DFT results

formula & symmetry & case & method & result & experiment \\
\hline
rhombohedral Al4C3 & R-3m & -1.5% uniaxial strain along [1-100] & r2SCAN & lattice parameter c 24.96 Å; density ρ 3.014 g/cm³; average nearest-neighbor distance ⟨d_NN⟩ 1.953 Å; minimum first-shell coordination distance d_min of C 1.914 Å; distance from C to its farthest first-shell neighbor 2.172 Å; average Poisson strain 0.326 % & unstrained Al4C3 (D71, R-3m): a = 3.33, c = 24.94 Å; unstrained Al4C3 (hexagonal, R-3m): density = 2.95 g/cm³ (298 K) \\
BaMg2Ge2 & I4/mmm & - & PBEsol & c-axis resistivity scaling figure of merit (ρ_0λ) 29.15 10⁻¹⁶ Ω m² & - \\
Cu3AuAl4 & P4/mmm & lattice fixed to that of Rh3AuAl4 & r2SCAN & average DOS within approximately ±0.2 eV of the Fermi level 0.257 states/eV per atom & - \\
ZnBi2ZrO6 & R3 & - & r2SCAN & average volume per atom 13.8 A^3/atom & - \\